{"formula": "cubic boron arsenide", "case": "substitutional Hf on the B site (Hf_B), charge state -1, Hf relaxed off-center, resembling an interstitial–vacancy pair", "xc": "hybrid DFT (HSE06)", "remark": "rough, as its electronic state depends on the k-points", "distance from Hf to As (the 5th to 6th nearest As among the neighbors of Hf and of its starting site) [Å]": 2.65, "distance from Hf to As (the 7th nearest As among the neighbors of Hf and of its starting site) [Å]": 3.91}